Q: What does DFT-HSE06 give for Ti on In's site with added H near the interface of amorphous HfO2 on amorphous In2O3 (3.0 Å into the amorphous In2O3 from interface 1) (remark: one site in one model; the glass itself may hold the carrier; this method missed its lab check)?
A: The Fermi level above the amorphous In2O3 VBM at which charge states +4 and +2 have equal formation energy is 1.30 eV.